Calculated properties

AsGa3PSb [Imm2, no. 44] | GGA-PBE | lowest zone-centre optic mode frequency (negative when imaginary) 56.18 cm^-1
Cl2KTl [P-3m1, no. 164], with the lattice vectors of KTlBr2 | GGA-PBE | lowest zone-centre optic mode frequency (negative when imaginary) 12.18 cm^-1
hexagonal GaN, under biaxial strain of +2.4% in the (10-10) plane, other dimensions fixed | GGA-PBE | lowest zone-centre optic mode frequency (negative when imaginary) 137.1 cm^-1
AlO3Y [Cm, no. 8] | MACE-MPA-0 (machine-learned potential) | lowest zone-centre optic mode frequency (negative when imaginary) 77.99 cm^-1
α-PbO2-type O2Sn | MACE-MPA-0 (machine-learned potential) | lowest zone-centre optic mode frequency (negative when imaginary) 133.3 cm^-1
Bi2GeTe4 [R-3m, no. 166], (0001) in-plane biaxial strain of -3% | rVV10 | lowest zone-centre optic mode frequency (negative when imaginary) 29.02 cm^-1
AlGa2N3 [Imm2, no. 44], ε_[010] = +1%, uniaxial | GGA-PBEsol | lowest zone-centre optic mode frequency (negative when imaginary) 175.0 cm^-1 | mean clamped-ion dielectric constant 5.460 | static refractive index n(0) averaged over directions 2.337
HfZrS4 [P-3m1], +4.5% biaxial strain in the (0001) plane, other dimensions held | SevenNet-l3i5+D3(BJ) (machine-learned potential) | lowest zone-centre optic mode frequency (negative when imaginary) 19.57 cm^-1